Computed values

Ba5Mg2Sb5F (Cmcm, No. 63) by r2SCAN+rVV10 -> elastic stiffness constant C11 77.6 GPa, elastic stiffness constant C12 24.0 GPa, elastic stiffness constant C13 25.1 GPa, elastic stiffness constant C22 54.0 GPa, elastic stiffness constant C23 25.0 GPa, elastic stiffness constant C33 56.7 GPa